DFT-PBEsol run on wurtzite BeO containing 25 at.% magnesium relative to total cations, fully relaxed, single Be36Mg12O48 SQS, single domain (remark: not checked against measurements) finished: stiffness coefficient C11 = 314 GPa, stiffness coefficient C12 = 124 GPa, stiffness coefficient C13 = 114 GPa, stiffness coefficient C33 = 299 GPa, stiffness coefficient C44 = 99 GPa
hybrid DFT (HSE06) run on wurtzite AlN with 8.33% Mg and 8.33% Ti on the cation sublattice, fully relaxed, single Al40Mg4Ti4N48 SQS, single domain (remark: not checked against measurements) finished: stiffness coefficient C11 = 368 GPa, stiffness coefficient C12 = 142 GPa, stiffness coefficient C13 = 117 GPa, stiffness coefficient C33 = 310 GPa, stiffness coefficient C44 = 113 GPa
DFT (r2SCAN) run on wurtzite ZnO containing 33.3 at.% cadmium relative to total cations, fully relaxed, single Zn32Cd16O48 SQS, single domain (remark: not checked against measurements) finished: stiffness coefficient C11 = 177 GPa, stiffness coefficient C12 = 117 GPa, stiffness coefficient C13 = 106 GPa, stiffness coefficient C33 = 174 GPa, stiffness coefficient C44 = 29 GPa
r2SCAN+rVV10 run on wurtzite AlN with 12.5% In and 12.5% La on the cation sublattice, fully relaxed, single Al36In6La6N48 SQS, single domain (remark: not checked against measurements) finished: stiffness coefficient C11 = 291 GPa, stiffness coefficient C12 = 129 GPa, stiffness coefficient C13 = 106 GPa, stiffness coefficient C33 = 292 GPa, stiffness coefficient C44 = 80 GPa
DFT-PBEsol run on ZrO2, polar orthorhombic phase (Pca21), film orientation (001), biaxial strain -2%, domain state: single, tensor axes: 1 = long axis, 3 = P direction from the fluorite reference (remark: not checked against measurements) finished: stiffness coefficient C11 = 435 GPa, stiffness coefficient C22 = 382 GPa, stiffness coefficient C33 = 395 GPa, stiffness coefficient C23 = 146 GPa, stiffness coefficient C13 = 139 GPa, stiffness coefficient C12 = 196 GPa
DFT (r2SCAN) run on w-AlN with Zn at 6.25% of the metal sites and charge-balancing vacancies at 2.08% of the N sites, fully relaxed, single Al45Zn3N47 SQS, single domain (remark: not checked against measurements) finished: stiffness coefficient C11 = 373 GPa, stiffness coefficient C12 = 133 GPa, stiffness coefficient C13 = 103 GPa, stiffness coefficient C33 = 351 GPa, stiffness coefficient C44 = 111 GPa
DFT (LDA) run on wurtzite GaN with Er on 8.33% of the cation sites, stress-free, one quasi-random Ga44Er4N48 cell, single domain (remark: not checked against measurements) finished: stiffness coefficient C11 = 327 GPa, stiffness coefficient C12 = 139 GPa, stiffness coefficient C13 = 113 GPa, stiffness coefficient C33 = 339 GPa, stiffness coefficient C44 = 86 GPa
DFT (LDA) run on polar orthorhombic HfO2 doped with 12.5% Ce (cation-site basis), dopant-ordered by filling adjacent cation planes perpendicular to the Pca2_1 c axis in turn, fully relaxed Hf28Ce4O64 supercell, single-domain, x_1 along the long axis and x_3 along P, with P referenced to fluorite (remark: not checked against measurements) finished: stiffness coefficient C11 = 397 GPa, stiffness coefficient C22 = 408 GPa, stiffness coefficient C33 = 390 GPa, stiffness coefficient C23 = 146 GPa, stiffness coefficient C13 = 136 GPa, stiffness coefficient C12 = 170 GPa
DFT-PBEsol run on wurtzite Ga0.75Sc0.25N containing 4.17 at.% gadolinium relative to total cations, fully relaxed, single Ga34Sc12Gd2N48 SQS, single domain (remark: not checked against measurements) finished: stiffness coefficient C11 = 271 GPa, stiffness coefficient C12 = 135 GPa, stiffness coefficient C13 = 116 GPa, stiffness coefficient C33 = 234 GPa, stiffness coefficient C44 = 71 GPa
hybrid DFT (HSE06) run on wurtzite AlN with 25% Ca and 12.5% Ta on the cation sublattice, fully relaxed, single Al30Ca12Ta6N48 SQS, single domain (remark: not checked against measurements) finished: stiffness coefficient C11 = 236 GPa, stiffness coefficient C12 = 112 GPa, stiffness coefficient C13 = 97 GPa, stiffness coefficient C33 = 129 GPa, stiffness coefficient C44 = 65 GPa
r2SCAN+rVV10 run on wurtzite GaN containing 16.7 at.% yttrium relative to total cations, (0001)-oriented film at 0% biaxial strain, single Ga40Y8N48 special quasirandom structure, monodomain (remark: not checked against measurements) finished: stiffness coefficient C11 = 288 GPa, stiffness coefficient C12 = 135 GPa, stiffness coefficient C13 = 115 GPa, stiffness coefficient C33 = 283 GPa, stiffness coefficient C44 = 76 GPa
DFT (LDA) run on wurtzite Al0.67Sc0.33N with Ga on 8.33% of the cation sites, stress-free, one quasi-random Al28Sc16Ga4N48 cell, single domain (remark: not checked against measurements) finished: stiffness coefficient C11 = 307 GPa, stiffness coefficient C12 = 159 GPa, stiffness coefficient C13 = 140 GPa, stiffness coefficient C33 = 192 GPa, stiffness coefficient C44 = 98 GPa